DFT results

* MgCdGe2As4 in I-4, (110) surface, against: TiO2: band alignment (HSE06, as a correction to r2SCAN+rVV10) ΔEc vs rutile TiO2 (HSE06, most stable face) 0.73 eV, hole barrier height from rutile TiO2 (HSE06) -3.00 eV, limiting carrier injection barrier from rutile TiO2 (HSE06) -3.00 eV
* orthorhombic CsGeBr3 (cesium germanium bromide) in Cmc21, (100)-oriented surface: band alignment (HSE06, as a correction to r2SCAN+rVV10) (remark: about 0.9 eV more on a face of like energy) ΔEc vs rutile TiO2 (HSE06, most stable face) 1.36 eV
* monoclinic Br3 I1 Ta1(001) in C2/m, against: TiO2: band alignment (HSE06, as a correction to r2SCAN+rVV10) ΔEc vs rutile TiO2 (HSE06, most stable face) 0.22 eV, hole barrier height from rutile TiO2 (HSE06) -1.81 eV, limiting carrier injection barrier from rutile TiO2 (HSE06) -1.81 eV
* KCuZrSe3 in Cmcm, (010) surface, against: TiO2: band alignment (HSE06, as a correction to r2SCAN+rVV10) ΔEc vs rutile TiO2 (HSE06, most stable face) 3.48 eV, hole barrier height from rutile TiO2 (HSE06) -5.87 eV, limiting carrier injection barrier from rutile TiO2 (HSE06) -5.87 eV
* TlI3 in Cmcm, (010) surface, against: TiO2: band alignment (HSE06, as a correction to r2SCAN+rVV10) ΔEc vs rutile TiO2 (HSE06, most stable face) -0.29 eV, hole barrier height from rutile TiO2 (HSE06) -1.75 eV, limiting carrier injection barrier from rutile TiO2 (HSE06) -1.75 eV
* rhombohedral Al1 Ge1 Se1(0001) in R-3m, against: TiO2: band alignment (HSE06, as a correction to r2SCAN+rVV10) ΔEc vs rutile TiO2 (HSE06, most stable face) 1.58 eV, hole barrier height from rutile TiO2 (HSE06) -3.59 eV, limiting carrier injection barrier from rutile TiO2 (HSE06) -3.59 eV
* orthorhombic Ge1 Mo2 Nb2 S8(001) in Cmce, against: TiO2: band alignment (HSE06, as a correction to r2SCAN+rVV10) ΔEc vs rutile TiO2 (HSE06, most stable face) 1.08 eV, hole barrier height from rutile TiO2 (HSE06) -3.34 eV, limiting carrier injection barrier from rutile TiO2 (HSE06) -3.34 eV
* rhombohedral As3 Ga3 Te1 Zn1(11-20) in R3m, against: TiO2: band alignment (HSE06, as a correction to r2SCAN+rVV10) ΔEc vs rutile TiO2 (HSE06, most stable face) 0.77 eV, hole barrier height from rutile TiO2 (HSE06) -3.01 eV, limiting carrier injection barrier from rutile TiO2 (HSE06) -3.01 eV
* InTe in C2/m, (20-1) surface, against: TiO2: band alignment (HSE06, as a correction to r2SCAN+rVV10) ΔEc vs rutile TiO2 (HSE06, most stable face) 1.06 eV, hole barrier height from rutile TiO2 (HSE06) -3.17 eV, limiting carrier injection barrier from rutile TiO2 (HSE06) -3.17 eV